Simulation summary

Q: What does HSE06-D3(BJ)//r2SCAN+rVV10 give for the reaction GeH2* → GeH* + H* (decomposition of an adsorbed fragment; the group's H moves to a surface Ge atom that is two bonds from its site) bridging the two atoms of one dimer (Ge and Ge) on otherwise unpassivated Si(001)-(2×1) with Ge in the topmost layer (2.36 nm² surface cell) (remark: r2SCAN+rVV10 missed its lab check on barriers; a lower path may exist; a state with two lone dangling bonds may have a lower, spin-polarized form)?
A: The forward reaction barrier, Ea,fwd is 1.18 eV and the reverse activation barrier Ea(rev) is 1.20 eV.

Q: What does ωB97M-V//ωB97X-D3(BJ) give for the gas-phase reaction HfI4 + Si(OOH)(OSiH3)3 → Hf(OOSi(OSiH3)3)I3 + HI (second reactant: a molecular model of a hydroperoxide; surface modeled: silica) (remark: not checked against measurements; another of the model's groups binds in the highest saddle, which may lie too low)?
A: The enthalpy of the singlet transition state relative to the separated reactants at 298 K is -28.4 kJ mol⁻¹.

Q: What does PBEsol + Boltzmann transport with a constant mean free path give for AgMo6Se8 (space group R-3) (r2SCAN structure) (remark: the same calculation in r2SCAN missed its lab check)?
A: The apparent carrier concentration from the magnitude of the mean Hall coefficient at 295 K is 1.55 ×10²² cm⁻³ and the Hall mobility at 295 K divided by the mean free path in nm is 1.08 cm²/Vs.

Q: What does r2SCAN+rVV10 give for NaCl-type GaN with 16.7% Mg and 16.7% Hf substitution on the cation sublattice (fully relaxed Ga32Mg8Hf8N48 supercell, one special quasi-random structure) (remark: this method missed its lab check)?
A: The total energy relative to the wurtzite structure is 394.3 meV per formula unit.